First-principles data

## I4/mmm Ba4Sb2O(001) on I-42m Zr3GeO8(001)
r²SCAN+rVV10 results
work of interfacial separation: 0.69 J/m2
minimum distance across the interface d_min: 2.72 Å
dipole potential step across the interface: -0.67 eV

## Mo₅Si₃/Ge(110) interface
r²SCAN with HSE06 band edges results
n-SBH: 0.54 eV
p-SBH: 0.11 eV

## AuSn/Si(111) interface
r2SCAN results
interface energy E_int: 0.63 J/m2

## LaTe/AlN(101̄0) interface
r2SCAN results
interface energy E_int: 1.77 J/m2

## rock-salt HoS(100) on a monoclinic Ga₂O₃(100) substrate
r²SCAN+rVV10 results
minimum distance across the interface d_min: 2.24 Å
dipole potential step across the interface: -1.34 eV

## Cd(0001)/α-silicon nitride-structured Si₃N₄(0001)
r²SCAN+rVV10 results
remark: this method failed its lab check
work of separation (WoS): 0.42 J/m2
Wad (capped at 2γ_metal): 0.42 J/m2
Young–Dupré contact angle: 95 °

## Mo₂N/GaP(001) interface
r2SCAN results
interface energy E_int: 1.26 J/m2

## LaAl0.25In0.75O3/CaHfO3 on CaHfO3(001)
a dielectric-dependent hybrid+SOC results
valence-band edge of LaAl₀.₂₅In₀.₇₅O₃ above that of CaHfO₃: 0.754 eV
calculated band gap Eg of LaAl₀.₂₅In₀.₇₅O₃: 5.331 eV
calculated band gap Eg of CaHfO₃: 6.698 eV

## Pbcm CaNb2O4(010) on R-3m LiCoO2(0001)
r²SCAN+rVV10 with HSE06 band edges results
valence-band edge of CaNb₂O₄ above that of LiCoO₂: 2.93 eV
conduction-band edge of CaNb₂O₄ above that of LiCoO₂: 0.77 eV

## LaAl₀.₅Ga₀.₅O₃/SrZr₀.₂₅Ti₀.₇₅O₃ heterojunction grown on LaAl₀.₅Ga₀.₅O₃(001)
a dielectric-dependent hybrid+SOC results
valence-band edge of LaAl₀.₅Ga₀.₅O₃ above that of SrZr₀.₂₅Ti₀.₇₅O₃: 0.028 eV
calculated band gap Eg of LaAl₀.₅Ga₀.₅O₃: 6.206 eV
calculated band gap Eg of SrZr₀.₂₅Ti₀.₇₅O₃: 3.881 eV

## TiN(001)/baddeleyite-structured HfO₂(1̄11)
r²SCAN+rVV10 results
remark: this method failed a lab check: a work of adhesion's change between two substrates
work of separation (WoS): 1.47 J/m2
Wad (capped at 2γ_metal): 1.47 J/m2
Young–Dupré contact angle: 100 °

## tetragonal BaZrN₂(001) on a rock-salt LiF(100) substrate
r²SCAN+rVV10 results
work of interfacial separation: 0.50 J/m2
minimum distance across the interface d_min: 2.18 Å
dipole potential step across the interface: -1.29 eV

## Cc BiScO3(010) on P31c Si3N4(10-10)
r²SCAN+rVV10 with HSE06 band edges results
valence-band edge of BiScO₃ above that of Si₃N₄: -0.28 eV
conduction-band edge of BiScO₃ above that of Si₃N₄: -2.84 eV

## GaSb/Al₀.₄₃₇₅Ga₀.₅₆₂₅As₀.₀₆₂₅Sb₀.₉₃₇₅ heterojunction grown on GaSb(001)
HSE06+SOC results
conduction-band edge of Al₀.₄₃₇₅Ga₀.₅₆₂₅As₀.₀₆₂₅Sb₀.₉₃₇₅ above that of GaSb: 0.295 eV
valence-band edge of GaSb above that of Al₀.₄₃₇₅Ga₀.₅₆₂₅As₀.₀₆₂₅Sb₀.₉₃₇₅: 0.225 eV
calculated band gap Eg of GaSb: 0.589 eV
calculated band gap Eg of Al₀.₄₃₇₅Ga₀.₅₆₂₅As₀.₀₆₂₅Sb₀.₉₃₇₅: 1.109 eV

## P-31m SrSb2O6(11-20) on Fm-3m CaF2(110)
r²SCAN+rVV10 with HSE06 band edges results
valence-band edge of SrSb₂O₆ above that of CaF₂: 1.97 eV
conduction-band edge of SrSb₂O₆ above that of CaF₂: -2.67 eV

## WSi₂/Ge(111) interface
r²SCAN with HSE06 band edges results
n-SBH: 0.74 eV
p-SBH: -0.08 eV

## crystalline IrTa on amorphous HfSiO4
r²SCAN with HSE06 band edges results
remark: a learned potential made the glass; doubtful
p-SBH: 4.164 eV

## trigonal Ca(OH)₂(0001) on a hexagonal Co(0001) substrate
r²SCAN+rVV10 results
remark: an idealized interface; this method failed its lab check
reciprocal of the frozen-ion interface capacitance per unit area: 0.8 m²/F
ΔEOT in the optical (ion-clamped) limit: 0.3 Å

## ScIr2 on ZnO(0001)
r²SCAN with HSE06 band edges results
remark: this method failed its lab check
n-SBH: -0.43 eV
p-SBH: 2.93 eV

## Fm-3m SrS(100) on Pnma MoO3(100)
r²SCAN+rVV10 with HSE06 band edges results
valence-band edge of SrS above that of MoO₃: 2.68 eV
conduction-band edge of SrS above that of MoO₃: 2.90 eV

## a-Al₀.₇Si₀.₃O₀.₃₇N₀.₈₆ gate dielectric on 4H-SiC
r²SCAN with hybrid band edges results
remark: a learned potential made the glass; this method failed a lab check: barrier for electrons
conduction-band edge of Al₀.₇Si₀.₃O₀.₃₇N₀.₈₆ above that of 4H-SiC: 0.912 eV

## VSi₂/ZnO(0001̄) interface
r2SCAN results
interface energy E_int: 1.33 J/m2

## tetragonal Ba₃TiS₅(001)/rock-salt MgO(100) heterostructure
r²SCAN+rVV10 with HSE06 band edges results
valence-band edge of Ba₃TiS₅ above that of MgO: 2.73 eV
conduction-band edge of Ba₃TiS₅ above that of MgO: -1.76 eV

## α-MoGe₂(101) contact to eulytite-type Bi₄Ge₃O₁₂(100)
r²SCAN+rVV10 with HSE06 band edges results
remark: this method failed a lab check: a barrier's change between two metals on one substrate
p-SBH: 2.82 eV